Calculated properties

Within HSE06, the Sr-Ca-Cu compound Sr2CaCu (P4mm) (fixed Sr2CaAu cell) (remark: doubtful) is found to have a density of states within about 0.2 eV of the Fermi level of 0.857 states/eV per atom and a mean Fermi velocity of 3.013 10⁵ m/s.
Within LDA, sodium indium bromide (NaInBr4) (I-4) (remark: doubtful) is found to have a hole mass (harmonic mean over directions) of 1.405 m_e.